Calculated properties

H interstitial in amorphous InGaZnO₄, q = +1, hydroxyl site: O coordinated by Ga (1.87 Å), Zn (2.09 Å), Zn (2.09 Å), next O 1.76 Å away from H; DFT-r2SCAN (remark: a learned potential made the glass; this method's wavenumbers just missed their lab check); harmonic O-H stretch wavenumber 3049 cm-1; O-H bond length 1.000 Å; Bader charge of H 0.63 e